DFT results

A two-dimensional (2D) nanosheet of Ta2NiSe6 was studied in DFT (r2SCAN), where its N(E) within ~0.4 eV of E_F equals 0.181 states/eV per atom. Within r²SCAN+D3(BJ), the (010) Zn2BaSb2 surface (Pnma, orthorhombic) (slab thickness = 9.0 Å) is found to have an E_vac − E_VBM of 3.86 eV. Within rVV10, a two-dimensional (2D) nanosheet of ordered GaSe0.5S0.5 (P2/m, monoclinic) (layer count 2) is found to have a direction-averaged hole mass m_h (harmonic mean) of 2.177 m_e. Within vdW-DF-cx, Co2Cu2In3Sb3 (P3m1, trigonal) is found to have a N(E) within ~0.4 eV of E_F of 0.494 states/eV per atom. Within hybrid DFT (HSE06), a Pb atom occupying an Al lattice site (PbAl) in Al3AuCa3Ge2 (P31m, trigonal) (1 out of 9) is found to have a N(E) within ~0.4 eV of E_F of 0.178 states/eV per atom. In substituting for Al in YAlGeO5 (Pbam) (1 in 4) was studied in DFT (r2SCAN), where its a-axis lattice constant equals 7.306 Å, its b-axis lattice constant equals 8.412 Å, its length of lattice vector c equals 5.716 Å, its mean dopant–neighbour distance over the 6 closest atoms equals 2.093 Å and its atomic volume change ΔΩ/Ω_0 equals 3.717 %. Within DFT (r2SCAN), a vanadium atom occupying a Cr lattice site in scheelite-type strontium chromate(VI) (1 out of 4) is found to have a substitution energy of -0.12 eV. CuNi2Pt4Co (P4mm, tetragonal) was studied in PBEsol+DMFT, where its largest paramagnetic-state d-shell local moment at long times equals 1.280 μ_B and its max. d-shell μ_inst equals 1.774 μ_B. Within WC, a Ni atom occupying a Pt lattice site (NiPt) in Zn4AuPtLa2 (Amm2, orthorhombic) (1 out of 4) (remark: doubtful: it includes the strain energy of another functional's geometry) is found to have a substitution energy of 1.55 eV. Within hybrid DFT (HSE06), neutral Rh on the Co site (RhCo) (site 1 of 2) in Al6Ni3Co2Rh (Amm2, orthorhombic) (24-atom supercell) is found to have a N(E) within ~0.4 eV of E_F of 0.293 states/eV per atom. Within DFT (r2SCAN), the (10-10) ThSrCl6 surface (R-3, rhombohedral) (slab thickness = 9.8 Å) is found to have an E_vac − E_VBM of 7.03 eV. Within DFT (r2SCAN), the (11-20) Sn2CuAuPd surface (P3m1, trigonal) (slab thickness = 4.4 Å) (remark: doubtful) is found to have a N(E) within ~0.2 eV of E_F of 0.448 states/eV per atom.